{"compound": "the gas-phase ion-pair formation e⁻ + TaCl(OH) → TaCl⁺ + OH⁻ + e⁻", "method": "r2SCAN-D4//ωB97X-D3(BJ)", "remark": "not checked against measurements; a ground state's spin is unsure", "thermodynamic threshold energy at 0 K [eV]": 11.42}
{"compound": "the gas-phase dissociative electron attachment e⁻ + GaHF2 → GaF2⁻ + H", "method": "PBE0-D3(BJ)//ωB97X-D3(BJ)", "remark": "not checked against measurements", "thermodynamic threshold energy at 0 K [eV]": 0.46}
{"compound": "electron-induced dipolar dissociation of gaseous OsO2Cl into Cl⁻ and OsO2⁺", "method": "CCSD(T)//ωB97X-D3(BJ)", "remark": "not checked against measurements; some of this molecule's thresholds have a large triples correction", "thermodynamic threshold energy at 0 K [eV]": 10.38}
{"compound": "gas-phase dissociative ionization e⁻ + Zr(SiMe3)Cl3 → Zr(SiMe3)Cl2 + Cl⁺ + 2 e⁻", "method": "r2SCAN-D4//ωB97X-D3(BJ)", "remark": "not checked against measurements", "thermodynamic threshold energy at 0 K [eV]": 18.33}
{"compound": "the gas-phase dissociative ionization e⁻ + Mo(NMe2)4 → Mo(NMe2)3 + NMe2⁺ + 2 e⁻", "method": "r2SCAN-D4//ωB97X-D3(BJ)", "remark": "not checked against measurements; a ground state's spin is unsure; the ion is taken intact, though it has a lower isomer", "thermodynamic threshold energy at 0 K [eV]": 11.34}
{"compound": "gas-phase ion-pair formation e⁻ + Co(CO)(NO)(NCMe) → Co(NO)(NCMe)⁻ + CO⁺ + e⁻", "system": "NCMe: acetonitrile", "method": "r2SCAN-D4//ωB97X-D3(BJ)", "remark": "not checked against measurements", "thermodynamic threshold energy at 0 K [eV]": 14.49}
{"compound": "gas-phase ion-pair formation e⁻ + CoMe → Co⁺ + CH3⁻ + e⁻", "method": "ωB97M-V//ωB97X-D3(BJ)", "remark": "not checked against measurements; the double hybrid and the other functionals disagree", "thermodynamic threshold energy at 0 K [eV]": 9.81}
{"compound": "gas-phase dissociative ionization e⁻ + C6H5Br → Ph⁺ + Br + 2 e⁻", "system": "parent molecule: bromobenzene", "method": "r2SCAN-D4//ωB97X-D3(BJ)", "thermodynamic threshold energy at 0 K [eV]": 11.62}
{"compound": "gas-phase electron-impact dissociative ionization e + AlCl2(NH3) → AlCl2⁺ + NH3 + 2e", "method": "ωB97M-V//ωB97X-D3(BJ)", "remark": "not checked against measurements", "thermodynamic threshold energy at 0 K [eV]": 8.85}
{"compound": "electron-impact cracking of ClCN gas to CCl⁺ + N + 2e⁻", "system": "parent molecule: cyanogen chloride", "method": "ωB97M-V//ωB97X-D3(BJ)", "thermodynamic threshold energy at 0 K [eV]": 16.70}
{"compound": "S⁻ formation via the gas-phase ion-pair process BS + e → S⁻ + B⁺ + e", "method": "ωB97M-V//ωB97X-D3(BJ)", "remark": "not checked against measurements", "thermodynamic threshold energy at 0 K [eV]": 11.85}
{"compound": "gas-phase ion-pair formation e⁻ + Zn(iPr)2 → Zn(iPr)⁻ + iPr⁺ + e⁻", "method": "r2SCAN-D4//ωB97X-D3(BJ)", "remark": "not checked against measurements", "thermodynamic threshold energy at 0 K [eV]": 8.97}
{"compound": "gas-phase ion-pair formation e⁻ + Ir(CO)(NH3) → Ir(NH3)⁻ (as loosely held pieces) + CO⁺ + e⁻", "method": "ωB97M-V//ωB97X-D3(BJ)", "remark": "not checked against measurements", "thermodynamic threshold energy at 0 K [eV]": 16.77}
{"compound": "electron-impact cracking of TiFCl gas to TiF⁺ + Cl + 2e⁻", "method": "PBE0-D3(BJ)//ωB97X-D3(BJ)", "remark": "not checked against measurements", "thermodynamic threshold energy at 0 K [eV]": 11.89}
{"compound": "the gas-phase dissociative electron attachment e⁻ + V(NEtMe) → V⁻ + NEtMe", "method": "CCSD(T)//ωB97X-D3(BJ)", "remark": "not checked against measurements", "thermodynamic threshold energy at 0 K [eV]": 2.61}
{"compound": "dissociative electron capture by gaseous WSF2 to give WF2 + S⁻", "method": "PBE0-D3(BJ)//ωB97X-D3(BJ)", "remark": "not checked against measurements; a ground state's spin is unsure", "thermodynamic threshold energy at 0 K [eV]": 3.35}
{"compound": "the gas-phase ion-pair formation e⁻ + SnH2(AsH3) → SnH(AsH3)⁺ + H⁻ + e⁻", "method": "CCSD(T)//ωB97X-D3(BJ)", "remark": "not checked against measurements", "thermodynamic threshold energy at 0 K [eV]": 8.39}
{"compound": "electron-impact cracking of GeH2FCl gas to GeH2Cl⁺ + F + 2e⁻", "method": "r2SCAN-D4//ωB97X-D3(BJ)", "remark": "not checked against measurements", "thermodynamic threshold energy at 0 K [eV]": 13.41}
{"compound": "gas-phase dissociative ionization e⁻ + InCl(NMe2)2 → InCl(NMe2) + NMe2⁺ + 2 e⁻", "method": "PBE0-D3(BJ)//ωB97X-D3(BJ)", "remark": "not checked against measurements; a ground state's spin is unsure; the ion is taken intact, though it has a lower isomer", "thermodynamic threshold energy at 0 K [eV]": 10.68}
{"compound": "gas-phase ion-pair formation e⁻ + NHSiMe3 → SiMe3⁺ + NH⁻ + e⁻", "system": "parent molecule: trimethylsilylaminyl radical", "method": "B2GP-PLYP-D3(BJ)//ωB97X-D3(BJ)", "remark": "not checked against measurements", "thermodynamic threshold energy at 0 K [eV]": 9.78}
{"compound": "the gas-phase dissociative ionization e⁻ + MnI(CO)5 → Mn(CO)5 + I⁺ + 2 e⁻", "method": "B2GP-PLYP-D3(BJ)//ωB97X-D3(BJ)", "remark": "not checked against measurements; includes a large, rough spin-orbit shift", "thermodynamic threshold energy at 0 K [eV]": 12.03}
{"compound": "gas-phase dissociative ionization e⁻ + Sn(nBu)Cl2 → Sn(nBu)Cl + Cl⁺ + 2 e⁻", "method": "B2GP-PLYP-D3(BJ)//ωB97X-D3(BJ)", "remark": "not checked against measurements", "thermodynamic threshold energy at 0 K [eV]": 15.37}
{"compound": "the gas-phase dissociative ionization e⁻ + IrOBr → IrO⁺ + Br + 2 e⁻", "method": "PBE0-D3(BJ)//ωB97X-D3(BJ)", "remark": "not checked against measurements", "thermodynamic threshold energy at 0 K [eV]": 12.70}
{"compound": "the gas-phase dissociative ionization e⁻ + GeBrI2 → GeI2 + Br⁺ + 2 e⁻", "method": "B2GP-PLYP-D3(BJ)//ωB97X-D3(BJ)", "remark": "not checked against measurements", "thermodynamic threshold energy at 0 K [eV]": 13.35}
{"compound": "the gas-phase dissociative ionization e⁻ + FeI(CO) → FeI⁺ + CO + 2 e⁻", "method": "r2SCAN-D4//ωB97X-D3(BJ)", "remark": "not checked against measurements", "thermodynamic threshold energy at 0 K [eV]": 9.80}
{"compound": "the gas-phase dissociative ionization e⁻ + Si(NHtBu) → Si + NHtBu⁺ (rearranged) + 2 e⁻", "method": "CCSD(T)//ωB97X-D3(BJ)", "remark": "not checked against measurements", "thermodynamic threshold energy at 0 K [eV]": 9.21}
{"compound": "electron-impact cracking of SnF(NH2)2 gas to Sn(NH2)2⁺ + F + 2e⁻", "method": "PBE0-D3(BJ)//ωB97X-D3(BJ)", "remark": "not checked against measurements", "thermodynamic threshold energy at 0 K [eV]": 11.50}
{"compound": "gas-phase dissociative electron attachment e⁻ + GaH2(NMe2) → GaH2⁻ + NMe2", "method": "CCSD(T)//ωB97X-D3(BJ)", "remark": "not checked against measurements", "thermodynamic threshold energy at 0 K [eV]": 2.38}
{"compound": "gas-phase ion-pair formation e⁻ + In(vinyl) → In⁺ + C2H3⁻ + e⁻", "method": "r2SCAN-D4//ωB97X-D3(BJ)", "remark": "not checked against measurements", "thermodynamic threshold energy at 0 K [eV]": 7.83}
{"compound": "gas-phase dissociative electron attachment e⁻ + CH2FCH=CH2 → C2H3⁻ + CH2F", "system": "parent molecule: 3-fluoropropene", "method": "r2SCAN-D4//ωB97X-D3(BJ)", "remark": "not checked against measurements", "thermodynamic threshold energy at 0 K [eV]": 3.52}
{"compound": "the gas-phase dissociative ionization e⁻ + Ge(OEt)3 → Ge(OEt)2 + OEt⁺ (rearranged) + 2 e⁻", "method": "PBE0-D3(BJ)//ωB97X-D3(BJ)", "remark": "not checked against measurements", "thermodynamic threshold energy at 0 K [eV]": 7.82}
{"compound": "gas-phase ion-pair process e⁻ + Ba(OH)2 → Ba(OH)⁺ + OH⁻ + e⁻", "method": "CCSD(T)//ωB97X-D3(BJ)", "remark": "not checked against measurements", "thermodynamic threshold energy at 0 K [eV]": 7.25}